Simulation summary

We ran HSE06 hybrid DFT on MnAl2O4 spinel in Fd-3m (temperature: 300, grain: 20) and found that its fractional four-phonon scattering rate Γ<sub>4</sub>/Γ<sub>tot</sub> of heat-carrying phonons at 300 K from the HSE06 Boltzmann transport equation (BTE) is 2.7 % and its thermal-conductivity-weighted median phonon mean free path at 300 K from HSE06 BTE calculations is 66.8 nm.

We ran HSE06 hybrid DFT on tetragonal Be<sub>2</sub>CuO<sub>3</sub> in P4<sub>2</sub>/mmc, no. 131 (temperature: 300) and found that its fractional four-phonon scattering rate Γ<sub>4</sub>/Γ<sub>tot</sub> of heat-carrying phonons at 300 K from the HSE06 Boltzmann transport equation (BTE) is 3.2 % and its thermal-conductivity-weighted median phonon mean free path at 300 K from HSE06 BTE calculations is 52.5 nm.

When VO in Pmmn (temperature: 300) is calculated with HSE06 hybrid DFT, the fractional four-phonon scattering rate Γ<sub>4</sub>/Γ<sub>tot</sub> of heat-carrying phonons at 300 K from the HSE06 Boltzmann transport equation (BTE) is 6.0 % and the thermal-conductivity-weighted median phonon mean free path at 300 K from HSE06 BTE calculations is 65.0 nm.

We ran HSE06 hybrid DFT on rhombohedral MnNiO<sub>2</sub> in R-3m, no. 166 (temperature: 300, grain: 20) and found that its fractional four-phonon scattering rate Γ<sub>4</sub>/Γ<sub>tot</sub> of heat-carrying phonons at 300 K from the HSE06 Boltzmann transport equation (BTE) is 8.6 % and its thermal-conductivity-weighted median phonon mean free path at 300 K from HSE06 BTE calculations is 50.5 nm.

When orthorhombic CdCuO<sub>6</sub>Pt<sub>2</sub> in Cmmm, no. 65 (temperature: 300) is calculated with HSE06 hybrid DFT, the fractional four-phonon scattering rate Γ<sub>4</sub>/Γ<sub>tot</sub> of heat-carrying phonons at 300 K from the HSE06 Boltzmann transport equation (BTE) is 7.2 % and the thermal-conductivity-weighted median phonon mean free path at 300 K from HSE06 BTE calculations is 123.4 nm.

We ran HSE06 hybrid DFT on orthorhombic Mg<sub>3</sub>O<sub>4</sub>V in Cmmm, no. 65 (temperature: 300, grain: 20) and found that its fractional four-phonon scattering rate Γ<sub>4</sub>/Γ<sub>tot</sub> of heat-carrying phonons at 300 K from the HSE06 Boltzmann transport equation (BTE) is 7.0 % and its thermal-conductivity-weighted median phonon mean free path at 300 K from HSE06 BTE calculations is 56.0 nm.

We ran HSE06 hybrid DFT on quadruple perovskite Cu<sub>3</sub>O<sub>12</sub>Sn<sub>4</sub>Sr and found that its fractional four-phonon scattering rate Γ<sub>4</sub>/Γ<sub>tot</sub> of heat-carrying phonons at 300 K from the HSE06 Boltzmann transport equation (BTE) is 5.3 %.

When triclinic KNiO<sub>2</sub> in P-1, no. 2 (temperature: 300) is calculated with HSE06 hybrid DFT, the fractional four-phonon scattering rate Γ<sub>4</sub>/Γ<sub>tot</sub> of heat-carrying phonons at 300 K from the HSE06 Boltzmann transport equation (BTE) is 6.8 % and the thermal-conductivity-weighted median phonon mean free path at 300 K from HSE06 BTE calculations is 10.0 nm.